Compound  Space group  Theory  Result
hexagonal bismuth tellurochloride  P63mc, #186  r2SCAN+rVV10  mean Bi Bader volume 25.4 Å³; mean Te Bader volume 41.4 Å³; mean Cl Bader volume 32.0 Å³
orthorhombic NbAgLi2S4  Pmn21, #31  r²SCAN  mean Li Bader volume 3.8 Å³; mean Ag Bader volume 22.3 Å³; mean Nb Bader volume 14.5 Å³; mean S Bader volume 33.5 Å³
triclinic C20H13ClN2O3S  P-1, #2  r2SCAN+rVV10  mean C Bader volume 10.0 Å³; mean H Bader volume 6.3 Å³; mean O Bader volume 16.8 Å³; mean N Bader volume 8.9 Å³; mean S Bader volume 25.6 Å³; mean Cl Bader volume 30.8 Å³
Ti2Ag  I4/mmm  r²SCAN  mean Ti Bader volume 14.0 Å³; mean Ag Bader volume 21.9 Å³
tetragonal AuPd12Cr3  P4/mmm, #123  r²SCAN  mean Cr Bader volume 10.6 Å³; mean Pd Bader volume 15.8 Å³; mean Au Bader volume 17.3 Å³
LaFe2Br8  Cm  r2SCAN+U+rVV10  mean La Bader volume 22.1 Å³; mean Fe Bader volume 13.4 Å³; mean Br Bader volume 39.2 Å³
orthorhombic CsH2Te  Cmcm, #63  r2SCAN+rVV10  mean Cs Bader volume 40.0 Å³; mean H Bader volume 8.6 Å³; mean Te Bader volume 50.3 Å³
tetragonal Zn3Au4La2Ge  P-4m2, #115  r²SCAN  mean La Bader volume 22.6 Å³; mean Au Bader volume 25.1 Å³; mean Zn Bader volume 14.4 Å³; mean Ge Bader volume 18.3 Å³
B20 SnRh  -  r²SCAN  mean Rh Bader volume 17.7 Å³; mean Sn Bader volume 16.5 Å³
rhombohedral Ba2AsI  R-3m, #166  r2SCAN+rVV10  mean Ba Bader volume 30.6 Å³; mean As Bader volume 48.1 Å³; mean I Bader volume 55.7 Å³
cubic antiperovskite AuCa3N  -  r²SCAN  mean Ca Bader volume 14.6 Å³; mean Au Bader volume 47.3 Å³; mean N Bader volume 19.7 Å³
orthorhombic PbSrSiO4  P212121, #19  r²SCAN  mean Sr Bader volume 16.2 Å³; mean Pb Bader volume 22.7 Å³; mean Si Bader volume 2.8 Å³; mean O Bader volume 15.2 Å³
TbGa  Cmcm  r²SCAN  mean Tb Bader volume 20.1 Å³; mean Ga Bader volume 28.0 Å³
tetragonal ZnNi4Ti5  P4/mmm, #123  r²SCAN  mean Ti Bader volume 10.7 Å³; mean Ni Bader volume 16.6 Å³; mean Zn Bader volume 19.1 Å³
Ti3IrPtIn3  P-6  r²SCAN  mean Ti Bader volume 10.7 Å³; mean Ir Bader volume 23.1 Å³; mean Pt Bader volume 23.3 Å³; mean In Bader volume 21.5 Å³
Mn2PdN  Pmmn  r²SCAN  mean Mn Bader volume 10.2 Å³; mean Pd Bader volume 18.2 Å³; mean N Bader volume 10.3 Å³